Calculated properties

At the r2SCAN+rVV10 level, a C atom (bonded to 3 H and C; one of 4 alike) of intact adsorbed Si(OEt)4 on bare C54-TiSi2(001) (coverage 0.64 per nm²) (remark: the thin slab distorts; the surface is metastable, as it has a lower form) shows a bond length C-H of 1.09 Å, a bond length C-C of 1.51 Å and a height above the adsorbate-free surface's top heavy atom of 3.6 Å. At the DD-PBE0 level, interstitial H in amorphous In-Hf oxide (In:Hf = 5:1) (155-atom sample no. 4) (remark: a learned potential made the glass; the activation energy is too high, to judge by measurements on In-Ga-Zn oxides) shows a long-range migration barrier from the deepest site (charge +1) of 1.37 eV. According to r2SCAN ΔSCF on r2SCAN+rVV10 geometries, a Cl atom (bonded to Mo) of intact adsorbed MoO2Cl2 on unpassivated silicon (100) in the p(2×2) tilted-dimer structure (at a coverage of 0.85/nm²) (remark: not checked against measurements; at best metastable, as a reacted form is lower) has an initial-state part of the Cl 2p3/2 shift (relative to Cl bonded to Mo in gaseous MoO2Cl2) of -0.38 eV. According to r2SCAN ΔSCF, an O atom (bonded to 2 Hf at 2.00 to 2.09 Å and 1 Ti at 2.02 Å; 2.7 Å from the defect's centre; 2.0 Å into the monoclinic HfO2(010) from the electrode's outer plane) at an O vacancy (2.2 Å into the monoclinic HfO2(010) from the electrode's outer plane) in a stack of monoclinic HfO2(010) between TiN(001) electrodes (remark: atoms' shifts narrowly missed their lab check; one small model of the interface; the stack has a lower, rebuilt form) has a core-level O 1s binding-energy shift (relative to the same atom without the defect) of -0.04 eV. According to rev-vdW-DF2, Me-amd* + SiH* formation from SiHN(C(CH₃)(NCH₃))(CH₃)* on a (0001)-oriented Co surface (Me-amd: N,N'-dimethylacetamidinate) has a N-Si distance in the transition state (breaking bond) of 2.60 Å, a magnitude of the transition state's imaginary frequency (rigid slab) of 89 cm-1, a net Bader charge on the adsorbate in the transition state of -0.08 e and a zero-point correction to the forward barrier of -0.03 eV. According to RPBE, Hf diffusion along the Σ7 (21-30)[0001] symmetric tilt grain boundary in hcp Ru (remark: the same calculation in r2SCAN missed its lab check; may depend on the cell's width) has a migration barrier of the pair of substitutional Hf and a vacancy on Ru sites (along [0001]) of 2.47 eV and a migration barrier of the Hf interstitial or interstitialcy (along [0001]) of 3.15 eV. According to LAK ΔSCF on r2SCAN geometries, an In atom (with a share of the trapped electrons; neighbours O at 2.15, 2.21, 2.28 and 2.63 Å; nearest metal In at 2.77 Å; 3.51 Å from the defect) at interstitial H (charge -1; as a hydroxyl; nearest metals Ga at 2.4 Å, Ga at 2.4 Å, Ga at 2.5 Å, Ga at 2.7 Å and In at 2.9 Å) in indium gallium oxide (amorphous, 1 In per 2 Ga) (remark: not checked against measurements; a learned potential made the glass; metals trap two of the electrons, and in HSE06 such forms are almost never as stable as charge +1; includes a lasting rearrangement of the glass; without the cell's charged background, about 0.2 eV higher per unit of positive charge) has a core-level In 3d binding-energy shift (relative to its element's mean in the defect-free film) of -0.33 eV. At the PBEsol ΔSCF on r2SCAN+rVV10 geometries level, an O atom (in C4H10BO2; bonded to B and C; one of 2 alike) of the adsorbed product of the step O-H* + B(OEt)3 → O-B(OEt)2* + EtOH on α-cristobalite SiO2(101) with 4.9 single silanols per nm² (coverage 0.61 per nm²) (remark: its lab check passed, but had no case like this; the product may have lower forms) shows a core-level O 1s binding energy (from the vacuum level of the adsorbate-free surface, calibrated to one measured line) of 538.11 eV and a core-level O 1s binding-energy shift (relative to the substrate's own line) of 0.16 eV. At the LC-ωPBE-D3(BJ)/SMD//B3LYP-D4 level, the aqueous cleavage of the Ge-Si bond of GeH2(SiH3)-SiH3 (a cluster model of SiGe) by water (6 further explicit waters, in pure water, direct path with no adduct) (remark: this method missed its lab check; the change with temperature is unreliable; rough, as its top isn't a saddle; ωB97M-V's barriers for Ge and SiGe are far above those from measured etch rates) shows a log10 of the Eyring rate per bond in s⁻¹ (80 °C, in pure water) of -18.0 and a log10 of the Eyring rate per bond in s⁻¹ (160 °C, in pure water) of -14.0. At the CCSD(T)//ωB97X-D3(BJ) level, the gas-phase dissociative electron attachment e⁻ + Hnacnac → nacnac + H⁻ (parent molecule: N,N'-dimethyl-2,4-pentanediimine (enamine), nacnac: the neutral radical of the N,N'-dimethyl-2,4-pentanediiminato ligand) (remark: not checked against measurements) shows a thermochemical threshold energy at 0 K of 3.14 eV. At the RPBE//r2SCAN+rVV10 level, the reaction Si2H5* → SiH(SiH3)* + H* (decomposition of an adsorbed fragment; the group's H moves to a surface Ge atom that is bonded to its site, and its Si atom bonds to a surface Ge atom that is bonded to its site) at neighbouring atoms of two dimers in one row (Ge-Si2H5 and Ge-H) on otherwise bare Ge(001)-(2×1) (surface supercell of 2.56 nm²) (remark: not checked against measurements; a state with two lone dangling bonds may have a lower, spin-polarized form) shows a reaction energy of 0.26 eV. According to r2SCAN+rVV10, the band of the antisymmetric Hf-N stretch of NH2 bonded to Hf (mixed with the rock of NH2 bonded to Hf; the lower in wavenumber of 2 such; one mode per cell) at the reacting site after the step N-H* + N-Hf(NH2)3* → (N)2Hf(NH2)2* + NH3 (earlier: HfCl4 binds at N-H and loses Cl as HCl, then NH3 replaces the grafted group's Cl with NH2, releasing HCl (three times)) on β-Si₃N₄(0001) with NH₂ and NH coverages of 6.0 and 6.0 nm⁻² (simulation cell of 1.5 nm²) (remark: such values missed their lab check in r2SCAN+rVV10; the product may have lower forms) has a harmonic wavenumber of 500 cm-1. At the rev-vdW-DF2 level, MoCl4 adsorbed on Si-terminated tetragonal MoSi2(112) precovered with 5.6 I per nm² (1.24 nm² cell) (remark: the surface itself rearranges; the layer rearranges into a higher form than its reference, and a lower one may exist; the search may have missed a lower arrangement of the layer) shows a shortest bond from adsorbate Mo to surface Si of 2.45 Å, a shortest bond from adsorbate Mo to surface Mo of 3.27 Å, a shortest bond from adsorbate Cl to surface Si of 2.15 Å and a longest Mo-Cl bond length within the adsorbate of 2.66 Å. At the PBE0-D3(BJ) on r2SCAN+rVV10 geometries level, one He atom in amorphous Hf2Si2O5N2 (at one cell's bottleneck, in a ring of 2 Hf, 2 Si, 1 N and 3 O atoms, centred 1.87 Å from the nearest atom of the undisturbed glass, closest contact He to O 2.06 Å) (remark: not checked against measurements; a learned potential made the glass) shows a barrier to permeation (highest point of the easiest path through the glass, relative to the free gas) of 1.36 eV and a barrier to diffusion (highest point of the easiest path through the glass, relative to the lowest site) of 1.42 eV. At the optB86b-vdW on r2SCAN geometries level, diffusion of interstitial magnesium in hexagonal TiB₂ (P6/mmm, no. 191) (remark: not checked against measurements) shows a migration barrier (within the (001) plane) of 0.58 eV, a migration barrier (in all three dimensions) of 1.40 eV, an energy of the true interstitial above the lowest form, where it takes a host atom's site of 0.11 eV and a migration barrier as a true interstitial, never resting on a host atom's site of 0.47 eV. According to HISS, an O vacancy near the interface of amorphous SiO2 on β-Ga2O3(-201) (1.0 Å into the β-Ga2O3 from interface 1, at a site bonded to 3 Ga + 1 Si) (remark: one site in one model; a metastable level in HSE06; not converged with the cell's size; the same calculation in HSE06 missed its lab check) has a transition level above valence band of β-Ga2O3 (+2/+1) of 4.69 eV.